Simulation summary

| Crystal | Case | Functional | Remark | Initial-state Ga 1s binding-energy shift (relative to its element's mean in the defect-free film) [eV] | Initial-state Ga 1s binding-energy shift (relative to the same atom without the defect) [eV] |
|---|---|---|---|---|---|
| non-crystalline In-Ga oxide of metal composition In:Ga = 1:5 | Ga atom (bonded to 4 O; 3.87 Å from the defect) at interstitial H (charge -1; as H on metal; nearest metals Ga at 1.5 Å, In at 2.5 Å, Ga at 2.8 Å, Ga at 2.9 Å and Ga at 3.2 Å) | r²SCAN | not checked against measurements; a learned potential made the glass; usually not the lowest form at this charge; without the cell's charged background, about 0.2 eV higher per unit of positive charge; with the core hole its sign may differ | -0.26 | -0.29 |
| amorphous multicomponent oxide with In, Ga and Zn cations in a mole ratio of 1:4:1 | Ga atom (bonded to 4 O; 3.74 Å from the defect) at an O vacancy holding one H (charge -1; as H on metal; the missing O was bonded to 1 In and 3 Ga; nearest metals Ga at 1.8 Å, Ga at 2.0 Å, In at 2.5 Å, Ga at 2.5 Å and Ga at 3.1 Å) | r²SCAN | not checked against measurements; a learned potential made the glass; metals trap two of the electrons, and in HSE06 such forms are almost never as stable as charge +1; without the cell's charged background, about 0.2 eV higher per unit of positive charge; with the core hole its sign may differ | -0.10 | -0.04 |